DFT results

crystal	symmetry	case	method	remark	calculated electronic band gap [eV]	experimental value
TaTi5	P2/m, No. 10	-	HSE06 hybrid DFT	-	0.00	-
ordered Hg0.6Zn0.4Te	R3m, No. 160	(11-20) surface plane, 9.0 Å thick	HISS	-	1.93	-
CoCu2Al4	-	(100) film, about 12 Å thick (on the ordered crystal's own axes), with In for the outermost Al	HSEsol	-	0.00	-
MgO6Ti3	-	thin (11-20)-oriented layer, thickness ≈ 8 Å, indices referred to the ordered cell	HISS	-	0.97	-
IrCoCuAl	-	(110) film, about 8 Å thick, with Ni for the outermost Al	r2SCAN meta-GGA	-	0.00	-
Li3NbO4	I4/mmm, No. 139	(1 0 0) surface plane, 10.2 Å thick	HSE06 hybrid DFT	-	3.00	-
Ce3Ge4In2La	Amm2, No. 38	-	PBEsol+SOC	-	0.00	-
CaO4Pu	R-3m, No. 166	-	HSE06 hybrid DFT	doubtful	0.00	-
Ca4In2O	I41/amd	(110) surface, 8.6 Å film	r2SCAN meta-GGA	-	0.00	-
NiRb2Sb2	Cmcm, No. 63	(1 0 0) surface plane, 14.7 Å thick	HSE06 hybrid DFT	-	1.00	-
InClBr2	C2	sheet, 1 layer	r2SCAN meta-GGA	-	3.82	-
KRbLi2Te2	P4mm	-	r2SCAN meta-GGA	-	2.93	-
In5Ga3Te4Se4	Cm	sheet, 2 layers	HSE06+D3(BJ)	-	1.37	-
Sr2PdCuAs2	P-6m2	(11-20) surface, 4.2 Å film	HSE06 hybrid DFT	-	0.00	-
CoAsS	Pca21	(010) surface, 11.0 Å film	DFT-LDA	doubtful: the gap is so narrow that the bands may be crossed or inverted	0.14	bulk CoAsS (cobaltite, Pca21): band gap 0.6 eV (298 K)
Mo2V	P2_1/m, No. 11	(0 0 1) surface plane, 14.9 Å thick	r2SCAN meta-GGA	-	0.00	-
Ti2ZnGe3	-	(110) film, about 8 Å thick (on the ordered crystal's own axes)	HSE06 hybrid DFT	-	0.00	-
chalcopyrite GaAlAs2	I-42d	-	HSE06 hybrid DFT	-	2.08	-
Se6Sn2Te	C2/m, No. 12	freestanding sheet, layer count 1	vdW-DF-C09	-	0.65	-
BrNaO2	P2_1/c, No. 14	(0 1 0) surface plane, 11.3 Å thick	HISS	-	4.52	-
Pd3W	I4/mmm, No. 139	(1 0 0) surface plane, 7.7 Å thick	HSE06 hybrid DFT	-	0.00	-
YAgS2	P3m1	-	r2SCAN meta-GGA	-	2.51	-
AlAuCaMg	C2/m, No. 12	(1 1 0) surface plane, 8.1 Å thick	HSE12s	-	0.00	-
AlO3Si	P-31m, No. 162	-	PBEsol+D3	-	3.89	-
Ga2MnPd3	P4/mmm, No. 123	(1 1 0) surface plane, 8.9 Å thick	HSE06 hybrid DFT	-	0.00	-
RbMg3CdP3	Pmm2	-	HSE06 hybrid DFT	-	1.89	-
CoFePd2	I4/mmm, No. 139	-	PBEsol+SOC	-	0.00	-
Al5Mn	P-62m, No. 189	(10-10) surface plane, 4.0 Å thick	DFT-LDA	-	0.00	-
Nb2W	I4/mmm, No. 139	(0 0 1) surface plane, 14.6 Å thick	HSE03	-	0.00	-
CSb2Ti6	Fm-3m, No. 225	(1 0 1) surface plane, 19.1 Å thick	r2SCAN meta-GGA	-	0.00	-
NiPtSe4	P1, No. 1	-	HSE06 hybrid DFT	-	0.00	-
Al4NiPtRu2	R-3m, No. 166	-	HSE06 hybrid DFT	-	0.00	-